Simulation summary

crystal  symmetry  system  functional  remark  result
rutile TiO2  P42/mnm  Pd on Ti's site, net spin 2 μB at charge +2 and 1 μB at charge +1  DD-r²SCAN  the same atoms are lower as another defect; depends on the cell's size  total mass-weighted distortion ΔQ (+2/+1) 3.21 amu^½ Å; largest single-atom relaxation between charge states +2 and +1 0.19 Å
β-Si₃N₄  -  nearest-neighbor Ti_Si–V_N pair, on the N site with 3 Si neighbours at a mean 1.73 Å, net spin 0 μB at charge -1 and 1 μB at charge -2, in a metastable form at charge -2  HSE06  -  total mass-weighted distortion ΔQ (-1/-2) 1.01 amu^½ Å; largest single-atom relaxation between charge states -1 and -2 0.10 Å